According to MACE-MPA-0 (machine-learned potential), InGa3Al2N6 in Cm (-1% uniaxial strain along [100]) has a cell volume per atom of 12 Å³ per atom.